Calculations on an O atom (bonded to 3 Ga at 1.86 to 1.96 Å) (the 3rd highest in coupling of 3 such) in amorphous Ga-Zn oxide (Ga:Zn = 5:1) (defect-free, quenched sample 8) with LAK on r2SCAN geometries (remark: such values missed their lab check; a learned potential made the glass) yield a C_Q(¹⁷O) of 3.32 MHz.

Calculations on an O atom (bonded to 2 In and 2 Ga; to 2 In and 1 Ga without the defect; 2.73 Å from the defect) at interstitial H (charge -1; as H on metal; nearest metals Ga at 1.8 Å, In at 2.1 Å, In at 2.3 Å, In at 3.0 Å and Ga at 3.3 Å) in amorphous In-Ga oxide (In:Ga = 1:1) with LAK on r2SCAN geometries (remark: such values missed their lab check; a learned potential made the glass; usually not the lowest form at this charge) yield a C_Q(¹⁷O) of 4.44 MHz.

With HSE06 on r2SCAN geometries, we obtain for an O atom (bonded to 3 Ga; 3.35 Å from the defect) at an O vacancy holding two H (charge +2; as one H on metal and a hydroxyl; the missing O was bonded to 1 Ga and 3 Zn; nearest metals Zn at 1.7 Å, Zn at 2.0 Å, Zn at 2.9 Å, Ga at 3.0 Å and Zn at 3.1 Å) in Ga-Zn-O in the amorphous phase (Ga:Zn at. ratio 1:2) (remark: such values missed their lab check; a learned potential made the glass; includes a lasting rearrangement of the glass) a C_Q(¹⁷O) of 6.29 MHz.

With HSE06 on r2SCAN geometries, we obtain for an O atom (bonded to 1 In and 3 Ga; to 1 In and 2 Ga without the defect; 3.31 Å from the defect) at an O vacancy (charge +2; the missing O was bonded to 2 In and 1 Ga; nearest metals Ga at 2.6 Å, In at 2.6 Å, In at 2.8 Å, In at 3.2 Å and In at 3.4 Å) in In-Ga-O in the amorphous phase (In:Ga at. ratio 2:1) (remark: such values missed their lab check; a learned potential made the glass; includes a lasting rearrangement of the glass) a C_Q(¹⁷O) of -3.12 MHz.

With LAK on r2SCAN geometries, we obtain for an O atom (bonded to 2 In and 2 Ga; 1.92 Å from the defect) at an O vacancy with one H 6.0 Å away (charge -1; as H on metal; the missing O was bonded to 1 In and 2 Ga; the metals nearest to the vacant site are In at 2.0 Å, Zn at 2.3 Å, Ga at 2.5 Å, Ga at 3.0 Å and In at 3.1 Å) in amorphous In-Ga-Zn oxide (In:Ga:Zn = 2:3:1) (remark: such values missed their lab check; a learned potential made the glass; it may ionize in a larger cell; metals trap two of the electrons, and in HSE06 such forms are almost never as stable as charge +1; the sign means little, as η is near 1) a C_Q(¹⁷O) of -2.79 MHz.

With LAK on r2SCAN geometries, we obtain for an O atom (bonded to 1 In and 3 Ga at 1.86 to 2.39 Å) in amorphous In-Ga oxide (In:Ga = 1:5) (defect-free, quenched sample 4) (remark: such values missed their lab check; a learned potential made the glass) a C_Q(¹⁷O) of 3.50 MHz.

With LAK on r2SCAN geometries, we obtain for an O atom (bonded to 4 Zn; 3.98 Å from the defect) at interstitial H (charge -1; as a hydroxyl; nearest metals Zn at 2.3 Å, Zn at 2.3 Å, Zn at 2.4 Å, Zn at 2.6 Å and Zn at 2.9 Å) in amorphous Ga-Zn oxide (Ga:Zn = 1:5) (remark: such values missed their lab check; a learned potential made the glass; it may ionize in a larger cell; metals trap two of the electrons, and in HSE06 such forms are almost never as stable as charge +1; includes a lasting rearrangement of the glass) a C_Q(¹⁷O) of -2.10 MHz.

Calculations on an O atom (bonded to 1 In and 2 Ga at 1.81 to 2.38 Å) in In-Ga-Zn oxide (amorphous, 1:4:1 metal atomic ratio) (pristine structure from quench run 8) with LAK on r2SCAN geometries (remark: such values missed their lab check; a learned potential made the glass) yield a C_Q(¹⁷O) of 3.88 MHz.

Calculations on an O atom (bonded to 2 In and 1 Ga; 2.95 Å from the defect) at an O vacancy with one H 2.7 Å away (charge -1; as H on metal; the missing O was bonded to 2 In and 2 Zn; the metals nearest to the vacant site are In at 1.7 Å, Zn at 1.9 Å, In at 2.0 Å, Zn at 2.7 Å and Ga at 3.6 Å) in In-Ga-Zn oxide (amorphous, 5:1:6 metal atomic ratio) with HSE06 on r2SCAN geometries (remark: such values missed their lab check; a learned potential made the glass; it may ionize in a larger cell; metals trap two of the electrons, and in HSE06 such forms are almost never as stable as charge +1) yield a C_Q(¹⁷O) of 5.34 MHz.

With LAK on r2SCAN geometries, we obtain for an O atom (bonded to 3 In; 3.61 Å from the defect) at interstitial H (charge +1; as a hydroxyl; nearest metals Zn at 2.3 Å, Zn at 2.3 Å, In at 2.5 Å, In at 2.6 Å and In at 2.7 Å) in In-Zn-O in the amorphous phase (In:Zn at. ratio 5:1) (remark: such values missed their lab check; a learned potential made the glass) a C_Q(¹⁷O) of 4.48 MHz.

With LAK on r2SCAN geometries, we obtain for an O atom (bonded to 2 In and 2 Zn; 3.91 Å from the defect) at interstitial H (charge +1; as a hydroxyl; nearest metals In at 2.6 Å, In at 2.7 Å, In at 3.0 Å, In at 3.1 Å and In at 3.1 Å) in In-Zn-O in the amorphous phase (In:Zn at. ratio 2:1) (remark: such values missed their lab check; a learned potential made the glass; includes a lasting rearrangement of the glass) a C_Q(¹⁷O) of -2.86 MHz.

With r²SCAN, we obtain for an O atom (bonded to 2 Ga and 1 Zn; 2.56 Å from the defect) at interstitial H (charge +1; as a hydroxyl; nearest metals Ga at 2.3 Å, Ga at 2.6 Å, In at 2.8 Å, Zn at 2.9 Å and In at 3.0 Å) in amorphous phase of InGaZnO<sub>4</sub> (3 K/ps quench) (remark: such values missed their lab check; a learned potential made the glass; includes a lasting rearrangement of the glass) a C_Q(¹⁷O) of 4.67 MHz and an EFG asymmetry parameter η of 0.66.

With LAK on r2SCAN geometries, we obtain for an O atom (bonded to 1 Ga and 3 Zn; 2.67 Å from the defect) at an O vacancy with one H 2.9 Å away (charge -1; as H on metal; the missing O was bonded to 1 Ga and 2 Zn; the metals nearest to the vacant site are Ga at 1.5 Å, Zn at 1.7 Å, Zn at 1.8 Å, Zn at 2.7 Å and Ga at 3.3 Å) in In-Ga-Zn oxide (amorphous, 1:3:6 metal atomic ratio) (remark: such values missed their lab check; a learned potential made the glass; metals trap two of the electrons, and in HSE06 such forms are almost never as stable as charge +1) a C_Q(¹⁷O) of 3.28 MHz.

With HSE06 on r2SCAN geometries, we obtain for an O atom (bonded to 2 In and 2 Zn; 2.35 Å from the defect) at interstitial H (charge -1; as H on metal; nearest metals Zn at 1.9 Å, In at 1.9 Å, Zn at 2.1 Å, Zn at 2.2 Å and In at 3.4 Å) in In-Ga-Zn oxide (amorphous, 2:1:3 metal atomic ratio) (remark: such values missed their lab check; a learned potential made the glass; usually not the lowest form at this charge; includes a lasting rearrangement of the glass) a C_Q(¹⁷O) of -4.46 MHz.

Calculations on an O atom (bonded to 3 In; 3.56 Å from the defect) at an O vacancy (charge +2; the missing O was bonded to 1 In, 1 Ga and 2 Zn; nearest metals Ga at 2.5 Å, In at 2.6 Å, Zn at 2.6 Å, Zn at 3.4 Å and Ga at 3.5 Å) in In-Ga-Zn oxide (amorphous, 1:2:1 metal atomic ratio) with r²SCAN (remark: such values missed their lab check; a learned potential made the glass) yield a C_Q(¹⁷O) of 3.72 MHz and an EFG asymmetry parameter η of 0.58.

Calculations on an O atom (bonded to 1 In and 3 Zn; 2.97 Å from the defect) at an O vacancy (charge +2; the missing O was bonded to 2 In and 2 Zn; nearest metals Zn at 2.1 Å, Zn at 2.5 Å, In at 2.5 Å, Zn at 2.9 Å and In at 2.9 Å) in amorphous In-Zn oxide (In:Zn = 1:3) with LAK on r2SCAN geometries (remark: such values missed their lab check; a learned potential made the glass; includes a lasting rearrangement of the glass) yield a C_Q(¹⁷O) of -1.79 MHz.

With r2SCAN with semicore states, we obtain for an O atom (bonded to 2 Ga and 1 Zn at 1.84 to 1.90 Å) in Ga-Zn-O in the amorphous phase (Ga:Zn at. ratio 2:1) (pristine structure from quench run 7) (remark: such values missed their lab check; a learned potential made the glass) a C_Q(¹⁷O) of 5.40 MHz.

With LAK on r2SCAN geometries, we obtain for an O atom (bonded to 2 Ga and 1 Zn; 1.86 Å from the defect) at interstitial H (charge +1; as a hydroxyl; nearest metals Zn at 2.4 Å, In at 2.5 Å, Zn at 2.5 Å, Ga at 2.6 Å and Zn at 2.7 Å) in In-Ga-Zn oxide (amorphous, 3:2:1 metal atomic ratio) (remark: such values missed their lab check; a learned potential made the glass) a C_Q(¹⁷O) of 3.89 MHz.

With r²SCAN, we obtain for an O atom (bonded to 2 In and 1 Zn; 3.79 Å from the defect) at interstitial H (charge +1; as a hydroxyl; nearest metals In at 2.6 Å, Ga at 2.7 Å, In at 2.7 Å, In at 3.3 Å and In at 3.4 Å) in amorphous In-Ga-Zn oxide (In:Ga:Zn = 10:1:1) (remark: such values missed their lab check; a learned potential made the glass; includes a lasting rearrangement of the glass) a C_Q(¹⁷O) of 4.64 MHz and an EFG asymmetry parameter η of 0.10.

With r²SCAN, we obtain for an O atom (bonded to 1 In, 1 Ga and 1 Zn; to 2 In, 1 Ga and 1 Zn without the defect; 2.61 Å from the defect) at an O vacancy (charge +2; the missing O was bonded to 4 In; nearest metals In at 2.2 Å, In at 2.4 Å, In at 2.5 Å, In at 2.7 Å and In at 3.6 Å) in In-Ga-Zn oxide (amorphous, 4:1:1 metal atomic ratio) (remark: such values missed their lab check; a learned potential made the glass) a C_Q(¹⁷O) of 2.91 MHz and an EFG asymmetry parameter η of 0.83.

Calculations on an O atom (bonded to 2 Ga and 2 Zn; to 2 Ga and 1 Zn without the defect; 3.16 Å from the defect) at an O vacancy holding one H (charge +1; as H on metal; the missing O was bonded to 2 In, 1 Ga and 1 Zn; nearest metals In at 2.0 Å, Zn at 2.1 Å, In at 2.4 Å, Ga at 3.0 Å and Ga at 3.3 Å) in amorphous In-Ga-Zn oxide (In:Ga:Zn = 1:3:2) with r²SCAN (remark: such values missed their lab check; a learned potential made the glass; the sign means little, as η is near 1) yield a C_Q(¹⁷O) of -1.63 MHz and an EFG asymmetry parameter η of 1.

Calculations on an O atom (bonded to 2 In, 1 Ga and 1 Zn at 1.88 to 2.41 Å) in amorphous In-Ga-Zn oxide (In:Ga:Zn = 2:1:2) (defect-free, quenched sample 7) with r2SCAN with semicore states (remark: such values missed their lab check; a learned potential made the glass) yield a C_Q(¹⁷O) of 2.79 MHz.

Calculations on an O atom (bonded to 2 In and 2 Zn; 3.86 Å from the defect) at interstitial H (charge -1; as H on metal; nearest metals Zn at 1.9 Å, In at 1.9 Å, In at 2.1 Å, In at 3.1 Å and In at 3.2 Å) in In-Ga-Zn oxide (amorphous, 3:1:1 metal atomic ratio) with LAK on r2SCAN geometries (remark: such values missed their lab check; a learned potential made the glass; usually not the lowest form at this charge; includes a lasting rearrangement of the glass) yield a C_Q(¹⁷O) of 1.50 MHz.

Calculations on an O atom (bonded to 1 Ga and 2 Zn at 1.80 to 1.95 Å) (the 3rd highest in coupling of 3 such) in Ga-Zn-O in the amorphous phase (Ga:Zn at. ratio 1:1) (pristine structure from quench run 6) with LAK on r2SCAN geometries (remark: such values missed their lab check; a learned potential made the glass) yield a C_Q(¹⁷O) of 3.93 MHz.

Calculations on an O atom (bonded to 2 In and 2 Ga; 3.26 Å from the defect) at an O vacancy holding one H (charge +1; as H on metal; the missing O was bonded to 1 In and 2 Ga; nearest metals Ga at 1.7 Å, In at 2.2 Å, Ga at 2.4 Å, In at 3.2 Å and Ga at 3.6 Å) in In-Ga-O in the amorphous phase (In:Ga at. ratio 1:2) with r²SCAN (remark: such values missed their lab check; a learned potential made the glass) yield a C_Q(¹⁷O) of 3.15 MHz and an EFG asymmetry parameter η of 0.89.

Calculations on an O atom (bonded to 4 In; 3.52 Å from the defect) at an O vacancy holding one H (charge +1; as H on metal; the missing O was bonded to 4 In; nearest metals In at 2.0 Å, In at 2.4 Å, In at 2.5 Å, In at 2.6 Å and In at 3.4 Å) in In<sub>2</sub>O<sub>3</sub> in the amorphous phase with LAK on r2SCAN geometries (remark: such values missed their lab check; a learned potential made the glass) yield a C_Q(¹⁷O) of -1.03 MHz.

With LAK on r2SCAN geometries, we obtain for an O atom (bonded to 3 Ga at 1.84 to 1.96 Å) (the higher in coupling of 2 such) in Ga<sub>2</sub>O<sub>3</sub> in the amorphous phase (pristine structure from quench run 6) (remark: such values missed their lab check; a learned potential made the glass) a C_Q(¹⁷O) of 5.62 MHz.

Calculations on an O atom (bonded to 3 In and 1 Zn; 3.70 Å from the defect) at interstitial H (charge -1; as a hydroxyl; nearest metals Ga at 2.6 Å, In at 2.7 Å, In at 2.7 Å, Zn at 2.8 Å and Zn at 2.8 Å) in In-Ga-Zn oxide (amorphous, 3:1:2 metal atomic ratio) with HSE06 on r2SCAN geometries (remark: such values missed their lab check; a learned potential made the glass; metals trap two of the electrons, and in HSE06 such forms are almost never as stable as charge +1; includes a lasting rearrangement of the glass) yield a C_Q(¹⁷O) of 2.97 MHz.